First-principles data

[DFT (PBEsol)] Sr2Zn3Al [Cm]: cell volume per atom = 23.1 Å3/atom
[r2SCAN+D3(BJ)] In3GaTe2Se2 [R3m]: softest optical mode frequency at q = 0 (negative if unstable) = 17.22 cm⁻¹